F-decorated V_As near the interface between Al<sub>2</sub>O<sub>3</sub> and cation-terminated In<sub>0.5</sub>Ga<sub>0.5</sub>As(001), In<sub>0.5</sub>Ga<sub>0.5</sub>As side, 7.9 Å from interface 1, i.e. the upper (001) face of In<sub>0.5</sub>Ga<sub>0.5</sub>As with cation termination meeting Al<sub>2</sub>O<sub>3</sub>
functional: r2SCAN meta-GGA
remark: one site in one model; shallow levels aren't counted
stable charge state at the VBM of In<sub>0.5</sub>Ga<sub>0.5</sub>As: 2 e
stable charge state at the CBM of In<sub>0.5</sub>Ga<sub>0.5</sub>As: 0.00 e